DFT results

trigonal lithium metaniobate, selenium dopant on a lithium site (Se(Li)), 1 in 8
functional: PET-OMat-S (machine-learned potential)
energy of substitution: 5.9 eV

HfTiSe3Te [P2_1/m, no. 11], antimony dopant on a titanium site (Sb(Ti)), 1 in 4
functional: vdW-DF-cx
remark: doubtful: it includes the strain energy of another functional's geometry
energy of substitution: 2.9 eV

Mn2Fe2Co [I4/mmm, no. 139], rhenium dopant on a manganese site (Re(Mn)), 1 in 10
functional: PBEsol
energy of substitution: 0.0 eV

ScZr12Zn3 [P4/mmm, no. 123], tungsten dopant on a zirconium site (W(Zr)) (site 3 of 5), 1 in 24
functional: r²SCAN
energy of substitution: 1.0 eV

Cu2ZnSnS4 [Pmn21], Ga substituting for Zn, 1 in 4
functional: HSE06
remark: doubtful: it includes the strain energy of another functional's geometry
energy of substitution: 1.3 eV

Ti4TaAl5 [P4/mmm, no. 123], lead dopant on an aluminum site (Pb(Al)) (site 2 of 3), 1 in 20
functional: r²SCAN
energy of substitution: 1.7 eV

β-iron disilicide, tungsten dopant on an iron site (W(Fe)) (site 2 of 2), 1 in 8
functional: r2SCAN+rVV10
energy of substitution: 1.9 eV

Sc4Pd2AuGa [R-3m, no. 166], tin dopant on a gallium site (Sn(Ga)), 1 in 4
functional: r²SCAN
energy of substitution: 0.1 eV

Ta2Nb4As3P3 [Cm], W substituting for Nb (site 1 of 4), 1 in 12
functional: PET-OMat-S (machine-learned potential)
energy of substitution: 1.4 eV

Ni5AuAgIn5 [Cm, no. 8], platinum dopant on a nickel site (Pt(Ni)) (site 1 of 3), 1 in 15
functional: PET-OMat-S (machine-learned potential)
energy of substitution: -0.6 eV

AgCu19 [P-1], Li substituting for Cu (site 9 of 10), 1 in 38
functional: BLYP
remark: doubtful: it includes the strain energy of another functional's geometry
energy of substitution: -0.5 eV

MgLa2Pt3Zn4 [C222, no. 21], aluminum dopant on a zinc site (Al(Zn)) (site 1 of 3), 1 in 12
functional: PET-MAD-S 1.6 (machine-learned potential)
energy of substitution: -0.6 eV

TaNi [P4/nmm, no. 129], vanadium dopant on a tantalum site, 1 in 16
functional: PBEsol
energy of substitution: 0.3 eV

Si4CGe3 [Pmm2, no. 25], tin dopant on a carbon site (Sn(C)), 1 in 4
functional: optPBE-vdW
remark: doubtful: it includes the strain energy of another functional's geometry
energy of substitution: -0.5 eV

Ti5Ta [P-62m], V substituting for Ta, 1 in 6
functional: SevenNet-l3i5 (machine-learned potential)
energy of substitution: -0.1 eV

alpha′-digallium trisulfide [Cc, no. 9], lead dopant on a gallium site (Pb(Ga)) (site 2 of 2), 1 in 12
functional: HSE06
remark: doubtful: it includes the strain energy of another functional's geometry
energy of substitution: 2.4 eV